r2SCAN gives wurtzite Al0.83Sc0.17N with Y on 4.17% of the cation sites (stress-free, one quasi-random Al38Sc8Y2N48 cell) an ε⊥^S (static, E ⊥ c) of 9.01 and an ε∥(0) for E ∥ c at fixed strain of 11.28.

LDA predicts that Zn/Ti co-substituted wurtzite AlN with cation-site fractions of 12.5% Zn and 12.5% Ti (stress-free, one quasi-random Al36Zn6Ti6N48 cell) has an ε⊥^S (static, E ⊥ c) of 9.78 and an ε∥(0) for E ∥ c at fixed strain of 12.68.

r2SCAN+rVV10 gives wurtzite-structure AlN with 33.3% of its cation sites occupied by Sc ((0001) film at -3% biaxial strain, one quasi-random Al32Sc16N48 cell) (remark: not checked against measurements) an ε⊥^S (static, E ⊥ c) of 9.19 and an ε∥(0) for E ∥ c at fixed strain of 11.16.

r2SCAN+rVV10 predicts that Mg/Ta co-substituted wurtzite AlN with cation-site fractions of 16.7% Mg and 8.33% Ta ((0001) film at +1% biaxial strain, one quasi-random Al36Mg8Ta4N48 cell) (remark: not checked against measurements) has an ε⊥^S (static, E ⊥ c) of 8.64 and an ε∥(0) for E ∥ c at fixed strain of 10.68.

r2SCAN+rVV10 predicts that Ca/Si co-substituted wurtzite AlN with cation-site fractions of 16.7% Ca and 16.7% Si ((0001) film at 0% biaxial strain, one quasi-random Al32Ca8Si8N48 cell) (remark: not checked against measurements) has an ε⊥^S (static, E ⊥ c) of 9.11 and an ε∥(0) for E ∥ c at fixed strain of 10.88.

r2SCAN predicts that anion-substituted WZ Zn0.67Mg0.33O ([Se] = 8.33% of anions) (stress-free, one quasi-random Zn32Mg16O44Se4 cell) (remark: not checked against measurements) has an ε⊥^S (static, E ⊥ c) of 7.99 and an ε∥(0) for E ∥ c at fixed strain of 9.24.

PBEsol predicts that w-AlN with 25% of the cation sites occupied by Mg and 25% by Hf (dopants in every other c-plane only) (stress-free, Al24Mg12Hf12N48 cell) has an ε⊥^S (static, E ⊥ c) of 10.33 and an ε∥(0) for E ∥ c at fixed strain of 12.69.

HSE06 predicts that wurtzite Al0.75Sc0.25N with 8.33% Be on the cation sublattice and 8.33% O on the anion sublattice (stress-free, one quasi-random Al32Sc12Be4N44O4 cell) has an ε⊥^S (static, E ⊥ c) of 8.76 and an ε∥(0) for E ∥ c at fixed strain of 11.87.

r2SCAN+rVV10 gives wurtzite-structure GaN with 33.3% of its cation sites occupied by Sc ((0001) film at +1% biaxial strain, one quasi-random Ga32Sc16N48 cell) (remark: not checked against measurements) an ε⊥^S (static, E ⊥ c) of 10.86 and an ε∥(0) for E ∥ c at fixed strain of 13.91.

PBEsol predicts that wurtzite-structure GaN with 33.3% of its cation sites occupied by Lu ((0001) film at -1% biaxial strain, one quasi-random Ga32Lu16N48 cell) (remark: not checked against measurements) has an ε⊥^S (static, E ⊥ c) of 10.84 and an ε∥(0) for E ∥ c at fixed strain of 12.99.

r2SCAN+rVV10 predicts that B/Y co-substituted wurtzite AlN with cation-site fractions of 12.5% B and 12.5% Y (stress-free, one quasi-random Al36B6Y6N48 cell) has an ε⊥^S (static, E ⊥ c) of 9.88 and an ε∥(0) for E ∥ c at fixed strain of 11.23.

LDA predicts that Ca/Hf co-substituted wurtzite AlN with cation-site fractions of 16.7% Ca and 16.7% Hf ((0001) film at 0% biaxial strain, one quasi-random Al32Ca8Hf8N48 cell) (remark: not checked against measurements) has an ε⊥^S (static, E ⊥ c) of 10.08 and an ε∥(0) for E ∥ c at fixed strain of 12.88.

r2SCAN+rVV10 predicts that wurtzite AlN with In on 33.3% of the cation sites ((0001) film at -1% biaxial strain, one quasi-random Al32In16N48 cell) (remark: not checked against measurements) has an ε⊥^S (static, E ⊥ c) of 8.90 and an ε∥(0) for E ∥ c at fixed strain of 10.23.

r2SCAN+rVV10 predicts that wurtzite-structure AlN with 16.7% of its cation sites occupied by Lu ((0001) film at +2% biaxial strain, one quasi-random Al40Lu8N48 cell) (remark: not checked against measurements) has an ε⊥^S (static, E ⊥ c) of 8.93 and an ε∥(0) for E ∥ c at fixed strain of 11.49.

r2SCAN+rVV10 gives Ca/Zr co-substituted wurtzite GaN with cation-site fractions of 4.17% Ca and 4.17% Zr (stress-free, one quasi-random Ga44Ca2Zr2N48 cell) (remark: not checked against measurements) an ε⊥^S (static, E ⊥ c) of 10.00 and an ε∥(0) for E ∥ c at fixed strain of 11.44.

r2SCAN gives wurtzite AlN with Zn on 16.7% of the cation sites and Zr on 16.7% of the cation sites ((0001) film at -2% biaxial strain, one quasi-random Al32Zn8Zr8N48 cell) (remark: not checked against measurements) an ε⊥^S (static, E ⊥ c) of 9.94 and an ε∥(0) for E ∥ c at fixed strain of 13.03.